DFT results

tetragonal Ti₄CoCu (P4/mmm, tetragonal), (110) biaxial strain, ε = -1% by PET-OMat-S (machine-learned potential) -> volume 15 Å³/atom